Calculated properties

formula, symmetry, functional, formation energy [eV per atom], measured
Cu1 H4 In1 Rb2, Amm2, DFT (r2SCAN), 0.04, -
B1 Bi3 Th3 Zr2, P63/mcm, r2SCAN+rVV10, -0.63, -
Sn3 Sr1, Pm-3m, DFT (r2SCAN), -0.37, -
Y2MgH2, I4/mmm, DFT (r2SCAN), -0.52, -
α-GeSe, Pnma, r2SCAN+rVV10, -0.22, formation enthalpy = -50.3 kJ/mol (298.15 K)
Cr1 Rh2 Ti1, Fm-3m, DFT (r2SCAN), -0.51, -
Br2 Lu1 Nd1 O2, P4/nmm, DFT (r2SCAN), -3.13, -
RbCdHfF7, Cmcm, DFT (r2SCAN), -3.45, -
Cs1 Hg1 K3 S2, P3m1, DFT (r2SCAN), -1.01, -
RbCuO, Pnma, r2SCAN+rVV10, -1.06, -
Li3 Lu2 Te4, R-3m, DFT (r2SCAN), -1.29, -
F2 O1 Si1, Pnma, r2SCAN+rVV10, -3.29, -